Computed values

pristine Mo(211), recoil ejection of Mo from the surface, kick along the outward normal to Mo, 12 Mo-Mo bonds to the surface, 1.05 Å below the highest atom, 0.97 nm² cell at 0 K, one trajectory at 9.333 eV recoil by r2SCAN molecular dynamics => E_kin,⊥ of the Mo atom at 107.24 fs 2.57 eV, E_kin,⊥ of the Mo atom at 132.96 fs 1.74 eV, E_kin,⊥ of the Mo atom at 164.48 fs 1.14 eV, E_kin,⊥ of the Mo atom at 200.41 fs 0.79 eV, E_kin,⊥ of the Mo atom at 242.41 fs 0.60 eV